Calculated properties

- Pd₉Al₂Sb (space group P4/mmm, tetragonal): r2SCAN ρλ figure of merit along the worst transport axis 16.3 ×10⁻¹⁶ Ω m²
- ordered LaPd₂Sb₁.₅As₀.₅ (space group P4̄m2, tetragonal): r2SCAN ρλ figure of merit along the worst transport axis 48.8 ×10⁻¹⁶ Ω m²
- Au7Sn5 (space group P-1): r2SCAN ρλ figure of merit along the worst transport axis 15.4 ×10⁻¹⁶ Ω m²
- BaMgSn₂ (space group Pnma, orthorhombic): r2SCAN ρλ figure of merit along the worst transport axis 284 ×10⁻¹⁶ Ω m²
- La3Pd3Al (space group Cmcm): r2SCAN ρλ figure of merit along the worst transport axis 31.9 ×10⁻¹⁶ Ω m²
- K₂CaInSb₂ (space group Ibam, orthorhombic): r²SCAN+rVV10 ρλ figure of merit along the worst transport axis 518 ×10⁻¹⁶ Ω m²
- CaSc5Ag6 (space group Immm): r2SCAN ρλ figure of merit along the worst transport axis 14.5 ×10⁻¹⁶ Ω m²
- Ag₆AlSb (space group P4/mmm, tetragonal): r2SCAN ρλ figure of merit along the worst transport axis 20.0 ×10⁻¹⁶ Ω m²